According to TM, a 2D sheet of orthorhombic vanadium(IV) oxybromide [Immm, #71] (1-layer) has an ionisation energy of 6.37 eV. At the r²SCAN level, the (11-20) face of trigonal CoAgK2H6 [P-3m1, #164] (11.2 Å slab) shows an ionisation energy of 3.70 eV. According to HISS, the (110) face of cubic CoNbGe [F-43m, #216] (14.0 Å slab) has an ionisation energy of 4.49 eV. At the HSEsol level, a 2D sheet of SnHf2S5Se shows an ionisation energy of 6.90 eV. According to r²SCAN, the (110) face of orthorhombic distrontium stannate [Cmce, #64] (13.0 Å slab) has an ionisation energy of 5.45 eV. According to sX-LDA, the (010) face of monoclinic Cs2NH5 [Cm, #8] (4.4 Å slab) has an ionisation energy of 3.58 eV. At the PBEsol level, the (11-20) surface of MgHg3S3Se [R3m] (6.3 Å film) shows an ionisation energy of 5.57 eV. According to HSE06, the (100) face of orthorhombic ZnHgSeTe [Pmn21, #31] (4.3 Å slab) has an ionisation energy of 5.97 eV. At the PBEsol level, the (101) face of tetragonal Zr2N2O [I4/mmm, #139] (3.8 Å slab) shows an ionisation energy of 5.18 eV. At the HSE06+D3 level, a 2D sheet of monoclinic SnHf3Se8 [P2/m, #10] (2-layer-thick film) shows an ionisation energy of 6.30 eV. According to PBEsol, the (100) face of orthorhombic SnAu2SrS4 [I222, #23] (12.9 Å slab) has an ionisation energy of 5.62 eV. According to HISS, the (100) face of tetragonal SnCd2GeAs4 [I-42m, #121] (14.7 Å slab) has an ionisation energy of 5.44 eV.